DFT results

Task: estimate the LAK on r2SCAN geometries result for an O atom (bonded to 3 In at 2.05 to 2.13 Å) in amorphous InGaZnO4 (a-InGaZnO4) (no defects, quench #6) (remark: such values missed their lab check; a learned potential made the glass).
Answer: nuclear quadrupole coupling constant C_Q of ¹⁷O 4.02 MHz